DFT results

Task: estimate the PBEsol on HSE06 geometries result for a Ga monovacancy adjacent to a N substitutional on As (VGa–NAs) in zinc-blende GaAs in F-43m, No. 216 (charge -2, spin 1/2, about C1 symmetry, nucleus: As with 3 Ga at 2.44 to 2.47 Å, with the most spin) (remark: the isotropic part lacks core polarization; in a test radical the isotropic part was over 25% off the all-electron value).
Answer: isotropic ⁷⁵As hyperfine coupling a 299 MHz and axial ⁷⁵As hyperfine coupling b (A∥ = a + 2b) 71.3 MHz